Simulation summary

Formula & Symmetry & Method & net spin moment [μB per atom] \\
\hline
Ca3Ni3Cu & Cmcm & r2SCAN & 0.00 \\